Task: estimate the HISS result for an O vacancy with added 2 F near the interface of SiO2 on Si0.75Ge0.25(110) strained to Si (0.3 Å from interface 1 on the amorphous SiO2 side) (remark: one site in one model; shallow levels aren't counted).
Answer: stable charge across the gap of Si0.75Ge0.25 0.00 e